Relaxed structures from a DFT study of the aqueous oxidation of the Ge-Ge bond of Ge(GeH3)2(OH)-GeH3 (a cluster model of germanium) by H2O2; 3 further explicit waters

They can include metastable forms and fragments. Learned potentials proposed many of the starting structures.

An intermediate (4 Ge, 18 H and 6 O atoms, singlet), relaxed in B3LYP-D4 in a continuum of water:
28
pbc="F F F"
O 0.07 -1.292 -1.158
Ge -0.994 -0.924 0.612
Ge -2.234 -3.086 0.413
Ge 0.877 -1.855 1.991
Ge 1.035 2.322 2.653
O 0.947 2.133 0.799
O -0.415 2.331 0.35
O -1.329 -0.123 -3.08
O -0.027 2.208 -2.452
O 2.005 0.517 -1.149
H -0.483 -0.955 -1.926
H -3.337 -3.045 -0.681
H -1.362 -4.327 0.075
H -2.979 -3.434 1.731
H 1.429 -3.242 1.554
H 0.461 -2.02 3.479
H 2.112 -0.912 2.019
H 2.532 2.097 2.884
H 0.126 1.24 3.243
H 0.551 3.747 2.945
H -0.809 1.417 0.442
H 0.868 -0.679 -1.154
H -1.099 -0.396 -3.982
H -0.909 0.764 -2.958
H -0.225 3.042 -2.904
H -0.211 2.372 -1.501
H 1.728 1.038 -0.358
H 1.672 1.06 -1.887
